Zr2ZnN (C2/m, monoclinic) / PBEsol / electronic DOS in a window of about ±0.4 eV centered on the Fermi energy: 0.499 states/eV per atom / highest Γ-point phonon frequency of the simulation cell: 526.0 cm^-1
MgCdZnO3 (P3m1) / PBEsol / single-crystal elastic constant C33: 220.9 GPa / single-crystal elastic constant C44: 19.60 GPa / VRH Poisson's ratio: 0.391 / aggregate compressional wave velocity VP: 5.457 km s⁻¹ / transverse sound velocity vt of the polycrystalline aggregate: 2.311 km s⁻¹ / elastic Debye temperature θD: 329.3 K